Task: estimate the r2SCAN+rVV10 on r2SCAN geometries result for one impact of a neutral 15 eV He atom on bare W(100) (incident along the normal, on a line that passes 1.41 Å from W at the top and 1.74 Å from W at the top, slab at 0 K, at the moment of the greatest force on the projectile) (remark: not checked against measurements; one trajectory, not a mean).
Answer: potential energy V (zero for the slab at rest with the projectile far away) 14.45 eV